Simulation summary

* MgZnO2 (Pmc21) with Sn on 6.25% of the Mg sites (1.3×10²¹ cm⁻³), ordered alloy, periodic array of neutral dopants, at the undoped r2SCAN lattice, no spin-orbit coupling: TASK on r2SCAN geometries (remark: not checked against measurements) change in energy with doping of the lowest level arising from valence band edge splitting -0.094 eV, spectral weight carried by the lowest component of the split valence band maximum 51 %, doping-induced shift of the second-lowest sublevel of the split valence band edge 0.133 eV, Bloch spectral weight of the second level of the split VBM in order of increasing energy 37 %